Simulation summary

formula & symmetry & system & functional & remark & result & experiment \\
\hline
Cs2CoSeSF & Cm & +2% uniaxial strain along [11-20] & r²SCAN & - & theoretical smallest direct gap 1.190 eV & - \\
TaPCl & Cm & - & vdW-DF-C09 & - & lowest optical phonon at the zone centre (negative if imaginary) 68.21 cm⁻¹ & - \\
Sc2Bi2TeSe & P4mm & +2% biaxial strain in the (100) plane, other dimensions held & GGA-PBEsol & doubtful: the cell's symmetry or starting geometry may have kept it from a lower structure & density of states within about 0.2 eV of the Fermi level 0.165 states/eV per atom; energy relative to the unstrained cell 8.848 meV/atom; mean in-plane stress, positive in tension 2.615 GPa & - \\
Sr₃PtAl₂InGe₂ & Amm2, no. 38 & - & PET-OMAD-S (machine-learned potential) & without LO-TO splitting & top optical phonon 282 cm⁻¹ & - \\
MnPdPtO₆ & P312, no. 149 & - & rev-vdW-DF2 & - & largest spin moment on one atom 2.742 μB & - \\
LaCoGe & P4/nmm, no. 129 & - & rVV10 & - & net moment 0.1 μB per atom & - \\
BaAuSeF & P4/nmm & - & r²SCAN & - & mean electron mass 0.31 electron masses & - \\
SiBr4 & I-43m & - & HSE06+D3 & - & density 2.658 g/cm³; mean distance to the nearest neighbour 2.189 Å & SiBr4 (phase not stated): density 3.292 g/cm³ (202 K) \\
Cu₂ZnSiS₂Se₂ & Fmm2, no. 42 & at p = 4 GPa & HSE & - & longest distance from Zn to its first shell of neighbours 2.427 Å; change in volume -4.701 % & - \\
FeCo₂Pd & P3m1, no. 156 & - & PET-OMat-S (machine-learned potential) & - & bulk modulus 144 GPa & - \\
Zn2TiO4 & P4322 & +1.5% biaxial strain in the (001) plane & DSH & - & theoretical band gap 5.4 eV & unstrained Zn2TiO4 (cubic inverse spinel, Fd-3m): optical gap 3.44 eV (direct Tauc plot, phase assigned within multiphase powder, diffuse reflectance Tauc plot) \\
BaCaMg4Bi4 & Cmme & on the lattice of BaCaMg4Sb4 & GGA-PBEsol & - & theoretical band gap 0.0 eV & - \\